First-principles data

| Formula | Symmetry | System | Functional | Remark | Result | expt. |
|---|---|---|---|---|---|---|
| AgAlSiTe₄ | I-4, no. 82 | - | GGA-PBEsol | - | mh* (harmonic average over directions) 0.245 m0 | - |
| Ag2Mo2O7 | P-1 | +2% biaxial strain in the (100) plane | r2SCAN meta-GGA | doubtful: the cell isn't fully relaxed | mh* (harmonic average over directions) 3.589 m0; strain energy 2.436 meV per atom; average in-plane stress (σxx + σyy)/2 (tensile > 0) 1.271 GPa | - |
| C₂Br₃N | Cmc2₁, no. 36 | at 3 GPa | r2SCAN+D3(BJ) | - | mh* (harmonic average over directions) 1.161 m0 | - |
| IrTeBr | P3m1, no. 156 | - | vdW-DF | - | mh* (harmonic average over directions) 1.133 m0; polycrystalline shear modulus in the Voigt-Reuss-Hill approximation 14.33 GPa; Young's modulus E in the Hill approximation 36.63 GPa; single-crystal elastic constant C11 84.38 GPa; single-crystal elastic constant C12 25.92 GPa | - |
| Rb₃KIn₄Bi₄H₄ | R3m, no. 160 | - | HSE06 hybrid DFT | doubtful | mh* (harmonic average over directions) 0.070 m0 | - |
| Rb₃TaSeTe₃ | R3m, no. 160 | - | GGA-PBEsol | - | mh* (harmonic average over directions) 0.810 m0; single-crystal elastic constant C11 16.13 GPa; single-crystal elastic constant C12 9.98 GPa; single-crystal elastic constant C13 8.99 GPa; single-crystal elastic constant C33 23.91 GPa | - |
| B₂Al₅P₇ | R3m, no. 160 | at 8 GPa | r2SCAN meta-GGA | - | mh* (harmonic average over directions) 0.399 m0 | - |
| AgBiTe | C2/c, no. 15 | - | r2SCAN+SOC | - | mh* (harmonic average over directions) 0.617 m0 | - |
| C₂₆H₁₈N₄Ni | Cmc2₁, no. 36 | - | r2SCAN meta-GGA | doubtful | mh* (harmonic average over directions) 4.318 m0 | - |
| brookite TiO₂ | - | +0.75% uniaxial strain along [100] | GFN1-xTB (tight binding) | - | mh* (harmonic average over directions) 3.135 m0; strain energy 0.271 meV per atom; stress along the uniaxial loading direction (positive for tension) 1.090 GPa | unstrained TiO2 (anatase, I41/amd): hole mass 0.8 m_e |
| BaSc2S4O12 | P-1 | on the lattice of BaSc2Se4O12 | r2SCAN meta-GGA | doubtful | mh* (harmonic average over directions) 2.000 m0 | - |
| Sn₃MgO₄ | Amm2, no. 38 | - | r2SCAN+rVV10 | - | mh* (harmonic average over directions) 0.769 m0 | - |
| MgGaF₅ | C2/c, no. 15 | - | DFT-LDA | - | mh* (harmonic average over directions) 3.402 m0 | - |
| BaPbTe₂ | P4/mmm, no. 123 | - | vdW-DF-C09 | - | mh* (harmonic average over directions) 0.422 m0; polycrystalline shear modulus in the Voigt-Reuss-Hill approximation 15.66 GPa; Young's modulus E in the Hill approximation 40.87 GPa; single-crystal elastic constant C11 62.97 GPa; single-crystal elastic constant C12 39.11 GPa | - |
| B2S3 | P3121 | - | DFT-LDA | - | mh* (harmonic average over directions) 1.739 m0; polycrystalline shear modulus in the Voigt-Reuss-Hill approximation 26.61 GPa; Young's modulus E in the Hill approximation 64.30 GPa; single-crystal elastic constant C11 80.39 GPa; single-crystal elastic constant C12 25.36 GPa | - |
| Mg6MnO8 | Fm-3m | - | BEEF-vdW | doubtful | mh* (harmonic average over directions) 5.672 m0 | - |
| ScGa₃C₃ | P6₃/mmc, no. 194 | - | GGA-PBEsol | - | mh* (harmonic average over directions) 0.345 m0; polycrystalline shear modulus in the Voigt-Reuss-Hill approximation 127.1 GPa; Young's modulus E in the Hill approximation 303.2 GPa; single-crystal elastic constant C11 388.0 GPa; single-crystal elastic constant C12 104.5 GPa | - |
| BaZnGe₂O₆ | R-3, no. 148 | - | mBJ | doubtful | mh* (harmonic average over directions) 2.872 m0 | - |
| RbHg₂GaTe₄ | I222, no. 23 | on the lattice of RbHg2InTe4 | MGGAC | doubtful | mh* (harmonic average over directions) 1.237 m0 | - |
| Hf₅SnN₈ | F-43m, no. 216 | - | rev-vdW-DF2 | - | mh* (harmonic average over directions) 0.578 m0 | - |
| InGaZnO4 | R3m | -3% biaxial strain in the (11-20) plane | r2SCAN+D4 | doubtful | mh* (harmonic average over directions) 1.338 m0 | - |
| La₂GeBr₂ | P-3m1, no. 164 | - | PBEsol+D3(BJ) | doubtful | mh* (harmonic average over directions) 0.838 m0 | - |
| K₂CaI₄ | I4/mmm, no. 139 | - | TPSS | - | mh* (harmonic average over directions) 1.527 m0 | - |
| Hf₂TiSiC₄ | P3m1, no. 156 | P3m1 order with 30% unlike pairs | GLLB-SC | doubtful | mh* (harmonic average over directions) 2.940 m0 | - |